Fe2CoIr6 (#162), (0001)-plane biaxial strain: +3%
functional: PBEsol
perpendicular strain ε_⊥ along the (0001) normal: -1.530 %

Sn2As2Te5 (#164), (0001)-plane biaxial strain: -1%
functional: r²SCAN+rVV10
perpendicular strain ε_⊥ along the (0001) normal: 1.193 %

palmierite-type Ba3Nb2O8, (0001)-plane biaxial strain: -0.8%
functional: r2SCAN
perpendicular strain ε_⊥ along the (0001) normal: 0.544 %

Ru2Pt3 (R-3m), +0.8% biaxial strain in the (0001) plane
functional: r2SCAN
perpendicular strain ε_⊥ along the (0001) normal: -0.609 %

In5AlP4As2 (P3m1), +1.6% biaxial strain in the (0001) plane
functional: HSE06
perpendicular strain ε_⊥ along the (0001) normal: -0.797 %

CoPdNi2 (#160), (0001)-plane biaxial strain: +1.2%
functional: r2SCAN
perpendicular strain ε_⊥ along the (0001) normal: -0.895 %

Mg2Co3Ga (R-3m), +1% biaxial strain in the (0001) plane
functional: r2SCAN
perpendicular strain ε_⊥ along the (0001) normal: -0.381 %

Cd6Zn2SSe7 (#156), (0001)-plane biaxial strain: +4.5%
functional: HSE06
perpendicular strain ε_⊥ along the (0001) normal: -3.443 %

hexagonal Pd2Ge (P-62m), +1% biaxial strain in the (0001) plane
functional: r2SCAN
perpendicular strain ε_⊥ along the (0001) normal: -1.606 %

Zr3SSeTe4 (P3m1), -2% biaxial strain in the (0001) plane
functional: r²SCAN+rVV10
perpendicular strain ε_⊥ along the (0001) normal: 1.188 %

W2TiSiC4 (#156), (0001)-plane biaxial strain: +1%
functional: r2SCAN
perpendicular strain ε_⊥ along the (0001) normal: -0.920 %

Te2Se (R3m), +2.4% biaxial strain in the (0001) plane
functional: r²SCAN+D3(BJ)
perpendicular strain ε_⊥ along the (0001) normal: -2.194 %

CdZnSeTe (P3m1), -3% biaxial strain in the (0001) plane
functional: HSE06
perpendicular strain ε_⊥ along the (0001) normal: 2.016 %

Lu2BiSbO6 (#146), (0001)-plane biaxial strain: -1%
functional: PBEsol
perpendicular strain ε_⊥ along the (0001) normal: 0.277 %

CaAgSeCl (#166), (0001)-plane biaxial strain: -1.5%
functional: HSE06+D3
perpendicular strain ε_⊥ along the (0001) normal: 2.089 %

Hf2Zr2S3Se5 (#156), (0001)-plane biaxial strain: +3%
functional: r²SCAN+D3(BJ)
perpendicular strain ε_⊥ along the (0001) normal: -1.446 %

Al3B3As4Sb2 (#156), (0001)-plane biaxial strain: -0.75%
functional: r2SCAN
perpendicular strain ε_⊥ along the (0001) normal: 0.285 %

ordered Mg0.6Zn0.4O (#166), (0001)-plane biaxial strain: -1.6%
functional: r2SCAN
perpendicular strain ε_⊥ along the (0001) normal: 0.872 %

RbBrF2 (#194), (0001)-plane biaxial strain: -2%
functional: HSE06
perpendicular strain ε_⊥ along the (0001) normal: 1.970 %